{"compound": "Ir-doped Rh(100) (one substitutional dopant, site 1.8 Å below the surface)", "method": "r2SCAN+rVV10 on rescaled rev-vdW-DF2 geometries", "remark": "the same calculation in rev-vdW-DF2 missed its lab check on pure metals", "formation energy of substitutional Ir on the Rh site (referenced to the elemental solids) [eV]": -0.11, "E_segr from a like site at 3.7 Å depth to this site (negative if exothermic) [eV]": -0.04}
{"compound": "Sb in place of one Si atom in the top plane of the Si-terminated hexagonal MoSi2(10-11) surface", "method": "r2SCAN+rVV10 on rescaled rev-vdW-DF2 geometries", "remark": "the same calculation in rev-vdW-DF2 missed its lab check on pure metals", "ΔE for host + SbH₃(g) → host with Sb in place of one Si + 3/2 H₂(g) + Si(s) [eV]": -2.14, "E_segr from a like site at 4.5 Å depth to this site (negative if exothermic) [eV]": -2.97}
{"compound": "one Mo atom filling a single Al vacancy 4.2 Å beneath the Al/Ru-terminated (110) facet of RuAl", "method": "BEEF-vdW on rescaled rev-vdW-DF2 geometries", "remark": "the same calculation in rev-vdW-DF2 missed its lab check on pure metals", "formation energy of substitutional Mo on the Al site (referenced to the elemental solids) [eV]": 0.66}
{"compound": "one Sc atom filling a single Co vacancy 3.0 Å beneath the Co/Si-terminated (100) facet of CoSi", "method": "BEEF-vdW on rescaled rev-vdW-DF2 geometries", "remark": "the same calculation in rev-vdW-DF2 missed its lab check on pure metals; the clean slab may be magnetic", "incorporation energy of Sc in place of Co with respect to crystalline Sc and ferromagnetic crystalline Co [eV]": 1.32}